Simulation summary

- H-covered GaP(001)-2×2, neutral O atom on P's site, one H on each dimer, 1.18 nm² cell: HSE06-D3(BJ)//r2SCAN+rVV10 (remark: r2SCAN+rVV10 missed its lab check; includes a rearrangement of the surface; the dopant has lost some of that site's bonds) segregation energy from the ninth atomic layer to the top atomic layer (a covered site) (negative if favourable) -1.51 eV, segregation energy from the ninth atomic layer to the top atomic layer (a threefold site next to one anion) (negative if favourable) -0.96 eV, subsurface segregation energy from the ninth to the fifth atomic plane (negative if favourable) -0.27 eV